First-principles data

We ran scalar-relativistic CCSD(T) on an isolated system of one neutral vanadium atom and one neutral niobium atom (lowest state found, E(AB) − E(A) − E(B)) (remark: not checked against measurements; less sure, as one determinant describes the pair poorly) and found that its interaction energy at a separation of 0.7 Å is 523.7 eV and its interaction energy at a separation of 1.8 Å is -2.707 eV.
We ran LAK on r2SCAN geometries on a Ga atom (bonded to 4 O; 3.08 Å from the defect) at interstitial H (charge +1; as a hydroxyl; nearest metals Ga at 2.5 Å, Ga at 2.5 Å, Ga at 2.7 Å, Ga at 2.8 Å and Ga at 3.1 Å) in amorphous indium-gallium oxide (1:5 In:Ga) (remark: such values missed their lab check; a learned potential made the glass) and found that its C_Q(⁷¹Ga) is -15.7 MHz.
We ran DD-RSH-CAM on a substitutional arsenic impurity at the lanthanum site in hexagonal lanthana in P-3m1, #164 (remark: r2SCAN misplaces the host's 4f levels; the host's gap may be too wide) and found that its (+2/0) defect level above the top of the valence band is 3.28 eV and its (+2/0) defect level below the bottom of the conduction band is 3.00 eV.
When the reaction CCHCCHC* → CHCCHC* + C* on Ru(10-11) is calculated with harmonic transition-state theory on rev-vdW-DF2 (remark: this method missed its lab check on barriers), the 200 °C forward rate constant, log10(k/s⁻¹) is 8.2, the 300 °C forward rate constant, log10(k/s⁻¹) is 9.0, the 400 °C forward rate constant, log10(k/s⁻¹) is 9.7 and the log10 of the reverse rate constant in s⁻¹ at 300 °C, per site at unit coverages is 2.0.
We ran DD-r2SCAN + one-dimensional multiphonon theory with HSE06 coupling on a nitrogen-site vacancy in 2H-aluminum nitride (total magnetic moment 0 μB for q = +1 and 1 μB for q = 0) (remark: from an extrapolated curve; other routes probably dominate; such values missed their lab check badly, and real capture can be far faster) and found that its electron trapping cross-section at 300 K, direct multiphonon mechanism, trap charge +1 before capture is 2.6e-17 cm².
When gaseous GaEt2⁺ (singlet, cation of: diethylgallium) is calculated with ωB97X-D3(BJ), the charge on the Ga atom from Hirshfeld population analysis (HPA) is 0.82 e and the Hirshfeld charge on each ethyl group is 0.09 e.
When the gas-phase dissociative ionization e⁻ + GaMe(Me-amd) → Ga(Me-amd)⁺ + CH3 + 2 e⁻ (Me-amd: N,N'-dimethylacetamidinato) is calculated with r2SCAN-D4//ωB97X-D3(BJ) (remark: not checked against measurements), the thermodynamic threshold (T = 0 K) is 8.45 eV.
When the gas-phase ion-pair formation e⁻ + ScCl3(PH3) → ScCl3⁻ + PH3⁺ + e⁻ is calculated with PBE0-D3(BJ)//ωB97X-D3(BJ) (remark: not checked against measurements), the thermodynamic threshold (T = 0 K) is 8.81 eV.